LAK on r2SCAN geometries gives an O atom (neighbours Zn at 1.91 Å (which has 4 O), Zn at 1.92 Å (4 O), Zn at 2.12 Å (5 O), Zn at 2.14 Å (4 O); 2.78 Å from the defect) at an O vacancy with one H 2.1 Å away (charge 0; as H on metal; the missing O was bonded to 4 Zn; the metals nearest to the vacant site are Zn at 1.9 Å, Zn at 2.0 Å, Zn at 2.1 Å, Zn at 2.4 Å and Zn at 2.7 Å) in amorphous In-Zn mixed oxide with a molar In-to-Zn ratio of 1:5 (remark: not checked against measurements; a learned potential made the glass; it may ionize in a larger cell; this form is never the stable one in HSE06) a ¹⁷O a_iso of -67.7 MHz, a ¹⁷O HFC tensor principal value of least magnitude of -58.5 MHz, an intermediate-magnitude ¹⁷O A-tensor principal component of -58.6 MHz and a ¹⁷O HFC tensor principal value of greatest magnitude of -86.0 MHz.

r2SCAN on r2SCAN+rVV10 geometries gives a surface O atom (bonded to Ir, and to Nb of the adsorbate; 0.9 Å above the adsorbate-free surface's top heavy atom) beside reacted NbCl5 (split into Cl4Nb (on Ir and O) and Cl (on Ir)) on Ir(111)-(2×2) with 0.25 ML of O in fcc sites (θ = 0.98 nm⁻²) (remark: other products may be lower) a net Bader charge of the oxygen atom in the ground state of -0.87 e and a final-state partial charge on O from Bader analysis, including the charge of the core hole of -0.62 e.